Computed values

[r²SCAN] vanadium monoboride (I41/amd): net moment = 0.00 μB per atom
[r2SCAN+rVV10] ordered Mg0.5Zn0.5Te (P3m1): net moment = 0.00 μB per atom
[r²SCAN] Y2ThRu6 (C2/c): net moment = 0.00 μB per atom
[r²SCAN] PaMnGe (C2/m): net moment = 0.00 μB per atom
[vdW-DF3-opt2] LiNdTe5Se (P21/m) (remark: 4f moments left out): net moment = 0.00 μB per atom
[r²SCAN] BaSF (P4/nmm): net moment = 0.00 μB per atom
[r²SCAN] ordered BaGa0.5Al1.5S4 (Pm): net moment = 0.00 μB per atom
[r2SCAN+rVV10] CsCuSiTe3 (C2221): net moment = 0.00 μB per atom